First-principles data

Q: What does PET-MAD-S 1.6 (machine-learned potential) give for TiNbN2 [C2/m]?
A: The volume per atom is 10 A^3/atom.

Q: What does r²SCAN give for NaCl-type lanthanum monosulfide (biaxially strained by +2% in the (001) plane)?
A: The softest optical mode frequency at q = 0 (negative if unstable) is 231.5 1/cm.

Task: estimate the GGA-PBEsol result for ScInN$_2$ [R$\bar{3}$m] (under uniaxial strain of +3% in the [0001] direction).
Answer: volume per atom 12 A^3/atom

Task: estimate the LDA result for copper aluminum oxide [P4mm].
Answer: heat of formation -1.5 eV per atom

Task: estimate the GGA-PBEsol result for tetragonal PbTiO3 [P4mm] (-1% biaxial strain in the (110) plane).
Answer: strain perpendicular to the (110) plane 0.563 %

Task: estimate the LDA result for Co$_3$Ni$_3$PdZn [P4mm].
Answer: total magnetic moment per atom 0.9 μB per atom

Task: estimate the MEAM (force field) result for 2H-aluminum nitride (under uniaxial strain of -4.5% in the [11$\bar{2}$0] direction).
Answer: strain energy E$_s$ 15.34 meV per atom and applied uniaxial stress (σ > 0 for tension) -11.21 GPa

Q: What does PET-OMat-S (machine-learned potential) give for tetragonal VIr?
A: The softest optical mode frequency at q = 0 (negative if unstable) is 162.2 1/cm.

Task: estimate the PET-MAD-S 1.6+D3(BJ) (machine-learned potential) result for HfZrGeSiO$_8$ [I$\bar{4}$] (biaxially strained by -1.6% in the (001) plane).
Answer: volume per atom 10 A^3/atom

Task: estimate the GGA-PBE result for InBAlN$_3$ [P2$_1$] (under uniaxial strain of -3.6% in the [010] direction).
Answer: calculated band gap 2.3 eV

Task: estimate the GGA-PBEsol result for InVGe$_2$ [R3m].
Answer: heat of formation 0.3 eV per atom

Q: What does LDA give for HfNbC2 [R-3m]?
A: The electronic density of states near the Fermi level (within about 0.2 eV) is 0.322 states/eV per atom and the ⟨v$_F$⟩ is 6.254 10⁵ m/s.